Calculated properties

GaNa₄Cl₅ (C2/m) | GGA-PBEsol (remark: doubtful) | mean electron mass: 1.26 electron masses
In₄Si₃GeO₁₄ (R3̄m) | mBJ | mean electron mass: 0.36 electron masses
RbNa2Cu3P2 (R-3m) | HSE | mean electron mass: 0.33 electron masses
AlGaInTe₃ (Cm), +1.6% biaxial strain in the (001) plane | rev-vdW-DF2 | mean electron mass: 0.22 electron masses
AgCuY₂Se₄ (C2/m), C2/m order with 100% unlike pairs | optB88-vdW | mean electron mass: 0.55 electron masses
Ba₆SbP₅ (P31m) | r²SCAN | mean electron mass: 0.37 electron masses
Al5P2As3 (I-4m2) | r²SCAN (remark: doubtful) | mean electron mass: 0.33 electron masses
C₈H₈ClNO₆ (P1̄), at 4 GPa | rVV10 | mean electron mass: 2.11 electron masses